Calculated properties

Calculations on the etch step (*Si)3SiH + HF(g) → (*Si)3SiF + H2(g) (HF replacing H) on Si(111) covered by 1 ML H (one per top Si atom) (cell area 1.15 nm²) with HSE06-D3(BJ)//r2SCAN+rVV10 (remark: not checked against measurements) yield an adsorption energy before reaction (negative if bound) of -0.13 eV, a reaction energy (from the separated reactants to the separated products) of -0.84 eV, a reaction energy (from the separated reactants to the adsorbed products, before desorption) of -0.90 eV and a desorption energy of the gaseous product of 0.06 eV.

Calculations on the etch step (*O)3Si(OH) + HBr(g) → (*O)3SiBr + H2O(g) (HBr replacing OH) on hydroxylated α-cristobalite SiO₂(101) surface with a single-silanol density of 4.9 OH/nm² (cell area 1.63 nm²) with ωB97M-V//r2SCAN+rVV10 (remark: not checked against measurements) yield an adsorption energy before reaction (negative if bound) of -0.27 eV, a reaction energy (from the separated reactants to the separated products) of 0.36 eV, a reaction energy (from the separated reactants to the separated products, at the best site found) of 0.25 eV, a reaction energy (from the separated reactants to the adsorbed products, before desorption) of -0.21 eV and a desorption energy of the gaseous product of 0.57 eV.